## SeOCl₂ (space group No. 11), P = 1 GPa
HSEsol results
calculated minimum direct band gap: 4.220 eV
median of the energy distribution of optical transitions: 7.288 eV

## Cd₈SeS₃Te₄ (space group No. 5)
r2SCANh results
calculated minimum direct band gap: 1.648 eV